DFT results

Hf(NH2)Br2 adsorbed on Hf/N-terminated HfN(100); rev-vdW-DF2; N–H bond length in the adsorbate 1.03 Å